Computed values

Calculations on Sn6As5P (Cm) with r2SCAN+rVV10 yield a maximum zone-centre vibrational frequency of the computational cell of 301.3 cm⁻¹ and an E_mix (ref. SnP and SnAs, both C2/m) of 1.695 meV/atom.